Calculated properties

Within r²SCAN+rVV10, polar orthorhombic (Pca21) HfO2 ((011) film at +1% biaxial strain, single domain, axis 1 the long one and 3 along the polarization as counted from fluorite) (remark: not checked against measurements) is found to have a stiffness matrix element C44 of 98 GPa, a stiffness matrix element C55 of 92 GPa and a stiffness matrix element C66 of 136 GPa.
An O atom (bonded to 1 Ga and 2 Zn at 1.80 to 1.95 Å) in amorphous InGaZnO4 generated with a cooling rate of 3 K/ps (quenched, defect-free, sample ID 1) was studied in HSE06 on r²SCAN geometries (remark: such values missed their lab check; a learned potential made the glass), where its oxygen-17 quadrupolar coupling C_Q equals 2.88 MHz.
Within PBEsol, Sb_4 adsorbed on F-covered α-cristobalite SiO2(101) (4.9 F/nm²) (most stable structure located, not reacted with the substrate) (remark: the same calculation in r2SCAN+rVV10 missed its lab check) is found to have a binding energy per atom relative to isolated adatoms (positive = bound) of 2.61 eV, a dissociation energy for loss of one atom as an isolated adatom of 4.34 eV, an E_bind per atom, free-atom reference (positive = stable) of 2.64 eV and a reaction energy for dissociation into adsorbed fragments of 2 and 2 atoms of 3.45 eV.
one F atom replacing one O atom in amorphous In-Ga-Zn oxide (In:Ga:Zn atomic ratio 1:3:6) (O site with Ga–O = 1.79 Å and Zn–O = 1.90, 2.00 Å before defect formation) was studied in HSE06 (relaxed in HSE06) (remark: a learned potential made the glass; not checked against measurements; one site in one model; a lower form of another sort isn't counted), where its charge-state transition level (1+/1-) under the CBM equals -0.42 eV.
Within transition-state theory on r²SCAN+rVV10, the reaction [C2H3O2]* + HfCl4 → Cl* + [C2H3O2]HfCl3* at a full inhibitor layer of acetic acid (bound by AcOH + OH* → C2H3O2* + H2O; 4.1 per nm²) on Mo native oxide, modeled as a-MoO3 with 4.1 OH/nm² (A = 1.46 nm², P = 10 Pa) (remark: not checked against measurements; a lower path may exist; a structure isn't fully relaxed; a surface atom is drawn up, over an unknown barrier; from a constrained structure, not a true saddle; in the adsorbed product the ligand only bridges to the surface; one patch of a glass that a learned potential made; other bonds change too; the product can fall back, so it assumes a further step that takes 1 s; the reference layer relaxed to a lower form; with estimated vibrations) is found to have a log10 of the net turnover frequency in s⁻¹ at 150 °C, neglecting competing reactions of -1.8, a log10 of the net turnover frequency in s⁻¹ at 250 °C, neglecting competing reactions of -1.8 and a log10 of the net turnover frequency in s⁻¹ at 350 °C, neglecting competing reactions of -3.6.
The band of the symmetric C-H stretch of CH2 bonded to C and Si (mixed with the C-H stretch of CH2 bonded to two C; one mode per cell) at the reacting site after the step Si-H* + Si(nPr)(OMe)3 → Si-Si(nPr)(OMe)2* + MeOH on Si(100)-(2×1)-H phase with all dimers doubly occupied as H–Si–Si–H (cell area 1.2 nm²) was studied in PBEsol (remark: not checked against measurements; the product may have lower forms), where its infrared band strength per cell for out-of-plane polarisation equals 5.5 km/mol.
CH3NCH* + O* → CH3NC* + OH* on Mo(111) was studied in rev-vdW-DF2, where its C-H separation at the saddle point for the dissociating bond equals 1.36 Å, its length of the forming H-O bond in the transition state equals 1.29 Å, its ν‡ (magnitude of the imaginary frequency, fixed slab) equals 1351 cm⁻¹, its total net Bader charge of the adsorbed species in the TS geometry equals -1.90 e and its ZPVE correction to the forward barrier height equals -0.10 eV.
Within rev-vdW-DF2, iodine abstraction from adsorbed Al(N(CH3)2)3I by the aluminum/scandium-terminated (111) face of Al3Sc to leave Al(N(CH3)2)3 and I on the surface is found to have an Al-I separation at the saddle point for the dissociating bond of 3.07 Å, a ν‡ (magnitude of the imaginary frequency, fixed slab) of 38 cm⁻¹, a total net Bader charge of the adsorbed species in the TS geometry of -0.96 e and a ZPVE correction to the forward barrier height of -0.06 eV.